the aqueous cleavage of the Ge-O bond of Ge(OH)3-OGe(OH)3 (a cluster model of GeO2) by water (helped by NH3), 3 further explicit waters, etchant at 1 mol/L, associative path by r2SCAN-D4/SMD//B3LYP-D4 (remark: this method missed its lab check) -> reactant-complex free energy at 25 °C, referenced to the free reactants -9.2 kJ mol⁻¹, free energy of TS1 (Ge–O formation with H transfer) relative to the isolated reactants at 25 °C 0.9 kJ mol⁻¹, Gibbs energy of the addition intermediate at 25 °C measured from the isolated reactants -9.9 kJ mol⁻¹, Gibbs energy at 25 °C of the second transition state, where the germanium–oxygen bond breaks, referenced to infinitely separated reactants 18.2 kJ mol⁻¹, ΔG_PC relative to isolated reactants (T = 25 °C) 0.8 kJ mol⁻¹
NH3 adsorbed on α-cristobalite SiO2(101) with 4.9 Si-H per nm², coverage 0.61 per nm², intact by CCSD(T)-corrected RPA+rSE//r2SCAN+rVV10 (remark: not checked against measurements) -> adsorbate binding energy E_b (more negative = stronger binding) -0.20 eV
2-atom Rh cluster adsorbed on H-passivated Si(100)-2×1, one H bonded to every dimer atom, minimum-energy geometry found, adsorbate–surface reaction allowed by r2SCAN+rVV10 (remark: an atom lies within the surface; it reacts with the surface, and a lower structure may well be missing) -> minimum Rh–Rh distance within the cluster 3.18 Å, shortest interatomic distance to Si in the surface 2.24 Å, Bader net charge on the supported cluster (positive = electron-deficient) -1.67 e, cluster net spin magnetic moment from Hirshfeld analysis 0.0 μ_B, cluster–substrate binding energy excluding the relaxation of the detached cluster (positive = bound) 9.05 eV
freestanding (100)-oriented HfO2 thin film 6 cation layers thick, cut from the ferroelectric orthorhombic Pca2_1 phase, c-axis polarization, 1 HCl added to each side of the slab, in-plane cell area 25 Å² by HSE06 on r2SCAN+rVV10 geometries (remark: not checked against measurements; sensitive to the arrangement of H; the k-mesh can miss a band edge) -> electron affinity (EA) based on the bulk conduction band edge, averaged over the top and bottom surfaces 3.10 eV
Cu3Au-type HfIr3, grain-boundary-free, perfectly rough surfaces (p = 0), orientationally averaged by RPBE + a Boltzmann size-effect model (remark: not checked against measurements; its bulk resistivity comes from a calculation that missed its lab check) -> 295 K resistivity of a 5 nm-thick film 21.1 μΩ·cm, 295 K resistivity of a 10 nm-thick film 16.9 μΩ·cm, 295 K resistivity of a 20 nm-thick film 14.7 μΩ·cm, 295 K resistivity of a 50 nm-thick film 13.3 μΩ·cm
Cu in Fm-3m, isolated 0.62 nm thick (111) slab, 3 atomic layers thick, top surface covered by an ordered nitrogen overlayer at 9 atoms nm⁻², T = 300 K, current ∥ [10-1] by r²SCAN (remark: not checked against measurements; the adsorbed layer is unstable against desorbing as molecules) -> width-normalized ballistic conductance 5.49 G₀/nm, ballistic conductance per unit area 0.687 ×10¹⁵ S/m², ratio of ballistic conductance per cross-sectional area to that of the bulk 0.585, (σ/τ)/(σ/τ)_bulk at equal constant τ 0.318, G_bal/G_bal,clean along the same crystal direction 0.528
Ni adatom on freestanding 1H-MoS2 (monolayer, ε = 4% biaxial tension) with one S vacancy on each side, nearest to each other by rev-vdW-DF2 on r2SCAN+rVV10 geometries (remark: not checked against measurements; assumes that the spin changes freely; leaving the opening costs more) -> energy barrier for passing through the monolayer from the landing site 0.55 eV
reaction Al(CH3)2Cl* → Al(CH3)Cl* + CH3* on Al/Co-terminated CoAl(110) precovered with 1.9 (EtCp) per nm², lateral cell area: 1.6 nm² by harmonic transition-state theory on optB88-vdW//rev-vdW-DF2 (remark: the same calculation in rev-vdW-DF2 missed its lab check on clean surfaces' barriers; may be too fast, as any rise to the separated fragments isn't counted) -> log10(reaction probability per collision from the gas) at 300 °C, site blocking by the layer ignored 0.0
HCN adsorbed on the Al-terminated RuAl(100) surface by detailed balance with unit sticking on rev-vdW-DF2 (remark: this method missed its lab check on binding energies) -> log10 of the thermal desorption rate constant k_des in s⁻¹ at 200 °C 1.4, log10 of the thermal desorption rate constant k_des in s⁻¹ at 300 °C 4.2, log10 of the thermal desorption rate constant k_des in s⁻¹ at 400 °C 6.1
wurtzite GaN in P63mc, interstitial Zr, in the lowest form on its migration path by PBEsol (remark: a rival form or path lies close; not checked against measurements) -> relaxation volume (charge state +2, electron reservoir at the VBM) 25.3 Å^3, relaxation volume (charge state +2, electron reservoir at the CBM) 36.5 Å^3
native oxide of tungsten, modeled as amorphous WO3 with 4.1 OH per nm², reaction O-H* + MoOCl4 → O-MoOCl3* + HCl, slab cell with a surface area of 1.46 nm² by r2SCAN+rVV10 (remark: one patch of a glass that a learned potential made) -> d(Mo–O) of the new bond in the product 2.03 Å
interstitial B at the Σ5 (310)[001] symmetric tilt grain boundary in bcc Mo, one B atom per 0.31 nm² of boundary, pulled along its normal at 0 K with the lateral lattice held, 52-site bicrystal 5.2 Å across at its narrowest with boundaries 13 Å apart by r²SCAN (remark: not checked against measurements; usually a few % past an instability) -> theoretical strength σ_th (maximum normal stress in tension) 31.4 GPa